First-principles data

CaO3, (010) film, about 9 Å thick / HSE06 / computed direct gap Eg,dir: 4.754 eV
CuGeAsS(11-20) in R3m, #160, film thickness 3.8 Å / HSE06 / computed direct gap Eg,dir: 1.804 eV